Simulation summary

Compound; Symmetry; System; experiment; Functional; Remark; Result
W2Mo5; I4/mmm; -; -; HSE12s; -; calculated band gap 0.00 eV
Mg6STe5; P3m1; -; -; M06-2X; -; "lowest photon energy hν with α ≥ 10 μm⁻¹ 6.148 eV; 589 nm reflectivity 11.80 %; index of refraction at 589 nm 2.047; imaginary refractive index (589 nm) 0.000; index of refraction at 193 nm 3.399; imaginary refractive index (193 nm) 0.359"
C4H6N4O3Se2; P-1; at 1 GPa; -; r²SCAN+rVV10; -; average electron effective mass 2.31 m₀
SnZrO3; Amm2; biaxially strained by +0.5% in the (010) plane; -; GLLB-SC; -; average electron effective mass 0.41 m₀
CoPt4Fe3; I4/mmm; -; -; DFT-HSE06; not the ground state; "electronic density of states near the Fermi level (within about 0.4 eV) 0.281 states/eV per atom; spin polarization P close to the Fermi level -18.94 %; max. atomic spin moment ms 3.680 μ_B"
ScRuCuSn; F-43m; lattice fixed to that of ScCoCuSn; -; TASK; -; "electronic density of states near the Fermi level (within about 0.2 eV) 0.574 states/eV per atom; Fermi velocity averaged over the Fermi surface 4.962 10⁵ m/s"
MnIrZn4; C2/m; +1% axial strain in the [100] direction; -; DFT-PBEsol; -; "electronic density of states near the Fermi level (within about 0.4 eV) 0.358 states/eV per atom; max. atomic spin moment ms 3.514 μ_B; strain energy 0.742 meV per atom; σ (uniaxial, tension positive) 1.778 GPa"
OsHBr2Cl4; C2/m; biaxially strained by -2% in the (100) plane; -; rev-vdW-DF2; -; magnetization M 0.38 μ_B/atom
CaMg5As4; P-3m1; biaxially strained by +1% in the (0001) plane; -; DFT-HSE06; -; "calculated min. direct gap 1.823 eV; harmonic average of the effective mass of holes over crystal directions 0.239 m₀; strain energy 1.800 meV per atom; average in-plane normal stress (+ tensile, − compressive) 1.307 GPa"
MgZnHg2Te4; I-42m; -; -; PET-MAD-S 1.6+D3(BJ) (machine-learned potential); -; bulk modulus K 43 GPa
Mo3Al4; I4/mmm; lattice fixed to that of Fe3Al4; -; DFT-PBEsol; -; "electronic density of states near the Fermi level (within about 0.2 eV) 0.643 states/eV per atom; GH 115.0 GPa; polycrystalline Young's modulus (Hill) 309.9 GPa; stiffness matrix element C11 404.3 GPa; stiffness matrix element C12 342.1 GPa; stiffness matrix element C13 271.8 GPa"
cubic LaFeO3; Pm-3m; -; LaFeO3 (orthorhombic perovskite, Pnma): saturation moment per atom 0.0088 μB (single crystal, in a saturating field, weak ferromagnetic moment of canted antiferromagnet, bulk); revTPSS; -; magnetization M 0.57 μ_B/atom
In4N2PAs; Pmm2; -; -; PET-OMAD-S (machine-learned potential); -; atomic volume 20.6 Å³ per atom
AuNCO; Cmcm; -; -; r²SCAN+rVV10; doubtful; harmonic average of the effective mass of holes over crystal directions 0.475 m₀
CrRhNi2; F222; biaxially strained by +2.4% in the (001) plane; -; LAK; -; calculated band gap 0.00 eV
GeZnSi2O6; P3m1; -; -; MACE-MPA-0 (machine-learned potential); -; "stiffness matrix element C11 -1452 GPa; stiffness matrix element C12 1819 GPa; stiffness matrix element C13 152.5 GPa; stiffness matrix element C33 341.1 GPa; stiffness matrix element C44 8.67 GPa"
InAl3As3Bi; Amm2; -; -; GFN1-xTB (tight binding); -; minimum optical phonon frequency ω_min at the Γ point (imaginary modes negative) -55.43 1/cm
K2AgAuCl5F; Fmm2; -; -; DFT-HSE06; -; E_form -1.20 eV/atom
Al2LiAgO4; P-6m2; -; -; DFT-r2SCAN; doubtful; harmonic average of the effective mass of holes over crystal directions 2.375 m₀
TaW3S3Se5; P3m1; -; -; vdW-DF2; -; calculated band gap 0.00 eV
Ba2PbMnO6; P-3m1; parallel (FM) spin order; -; DFT-HSE06; doubtful: differences from other cells or methods may come from unequal k-meshes, smearings or other settings; max. atomic spin moment ms 2.978 μ_B
TaNbNiAl; F-43m; -; -; WC; -; "electronic density of states near the Fermi level (within about 0.2 eV) 1.485 states/eV per atom; Fermi velocity averaged over the Fermi surface 2.086 10⁵ m/s"
NiAs-type TiTe; -; at a pressure of 1.5 GPa; -; optB86b-vdW; -; "electronic density of states near the Fermi level (within about 0.2 eV) 0.674 states/eV per atom; Fermi velocity averaged over the Fermi surface 2.076 10⁵ m/s"
Ba2AuO2Br; R-3m; -; -; SevenNet-0 (machine-learned potential); -; "GH 11.14 GPa; polycrystalline Young's modulus (Hill) 30.82 GPa; stiffness matrix element C11 70.99 GPa; stiffness matrix element C12 36.26 GPa; stiffness matrix element C13 29.11 GPa; stiffness matrix element C33 67.31 GPa"
Ti2PSb; P63/mmc; +2% strain along [11-20], no Poisson relaxation; -; DFT-HSE06; -; "electronic density of states near the Fermi level (within about 0.2 eV) 0.285 states/eV per atom; strain energy 4.301 meV per atom; σ (uniaxial, tension positive) 3.856 GPa"
KNa4I5; Immm; -; -; DFT-PBEsol; -; average electron effective mass 0.27 m₀
Ge5S3Te2; Immm; -; -; PET-MAD-S 1.6 (machine-learned potential); -; atomic volume 22.7 Å³ per atom
CH3SiNO; Pnma; (001) in-plane biaxial strain of +2%, no out-of-plane cell relaxation; -; DFT-r2SCAN; -; calculated min. direct gap 6.298 eV
Sn4Mg4Te3Se5; Cmm2; -; -; r²SCAN+rVV10; -; calculated min. direct gap 1.117 eV
RbZnBi; P4/nmm; -; -; DFT-r2SCAN; -; "crystallographic density Dx 6.008 g/cm^3; mean NN distance 3.138 Å; cell parameter a 4.838 Å; c lattice constant 8.497 Å; average distance from the Rb site to its 9 nearest neighbors 3.732 Å"
Cu3TaSe4; I-42m; -; -; DFT (LDA); doubtful; average electron effective mass 0.45 m₀
HfPt2S2Se4; Cm; -; -; PET-OMat-S+D3(BJ) (machine-learned potential); -; atomic volume 20.9 Å³ per atom